Calculated properties

Ti2Co2Pt (Cmcm) / DFT-r2SCAN / average Bader volume of Ti: 9.5 Å3 / average Bader volume of Co: 13.6 Å3 / average Bader volume of Pt: 21.8 Å3
CdO8Te2U (C2/m) / r2SCAN+rVV10 / average Bader volume of Cd: 14.9 Å3 / average Bader volume of U: 14.8 Å3 / average Bader volume of Te: 18.4 Å3 / average Bader volume of O: 14.7 Å3
Er2OS2 (P21/c) / DFT-r2SCAN / average Bader volume of Er: 14.0 Å3 / average Bader volume of O: 12.6 Å3 / average Bader volume of S: 26.3 Å3
AgLaS3Sr (Pnma) / r2SCAN+rVV10 / average Bader volume of Ag: 18.7 Å3 / average Bader volume of Sr: 19.6 Å3 / average Bader volume of La: 20.5 Å3 / average Bader volume of S: 30.8 Å3
Cu2PS3 (Imm2) / DFT-r2SCAN / average Bader volume of Cu: 13.4 Å3 / average Bader volume of P: 13.6 Å3 / average Bader volume of S: 21.2 Å3
ordered MgRuSn0.5Ge0.5 (P4mm) / DFT-r2SCAN / average Bader volume of Mg: 6.7 Å3 / average Bader volume of Ru: 21.2 Å3 / average Bader volume of Sn: 30.7 Å3 / average Bader volume of Ge: 25.2 Å3
GaLa3Pd3 (C2/m) / DFT-r2SCAN / average Bader volume of La: 23.8 Å3 / average Bader volume of Pd: 26.8 Å3 / average Bader volume of Ga: 18.8 Å3
La5Au2 (C2/c) / DFT-r2SCAN / average Bader volume of La: 31.2 Å3 / average Bader volume of Au: 37.5 Å3
IrMgY4 (F-43m) / DFT-r2SCAN / average Bader volume of Y: 22.9 Å3 / average Bader volume of Mg: 30.4 Å3 / average Bader volume of Ir: 38.8 Å3
AsLi2NPu (I4/mcm) / DFT-r2SCAN / average Bader volume of Li: 3.5 Å3 / average Bader volume of Pu: 19.6 Å3 / average Bader volume of As: 34.0 Å3 / average Bader volume of N: 17.7 Å3
Ba2FeRuO6 (Fm-3m) / r2SCAN+U / average Bader volume of Ba: 20.4 Å3 / average Bader volume of Fe: 7.6 Å3 / average Bader volume of Ru: 9.7 Å3 / average Bader volume of O: 11.8 Å3
MoRuZr2 (P4/mmm) / DFT-r2SCAN / average Bader volume of Zr: 13.9 Å3 / average Bader volume of Mo: 21.8 Å3 / average Bader volume of Ru: 22.0 Å3
La3Pt4Si4 (Immm) / DFT-r2SCAN / average Bader volume of La: 20.9 Å3 / average Bader volume of Pt: 24.5 Å3 / average Bader volume of Si: 16.1 Å3
Co2InTi2 (Immm) / DFT-r2SCAN / average Bader volume of Ti: 11.1 Å3 / average Bader volume of Co: 16.8 Å3 / average Bader volume of In: 19.6 Å3
RbTlSiTe2S (C2/m) / r2SCAN+rVV10 / average Bader volume of Rb: 29.5 Å3 / average Bader volume of Tl: 33.5 Å3 / average Bader volume of Si: 11.3 Å3 / average Bader volume of Te: 47.7 Å3 / average Bader volume of S: 33.6 Å3
CaCu5Mg7 (Imm2) / DFT-r2SCAN / average Bader volume of Ca: 15.0 Å3 / average Bader volume of Mg: 8.9 Å3 / average Bader volume of Cu: 30.7 Å3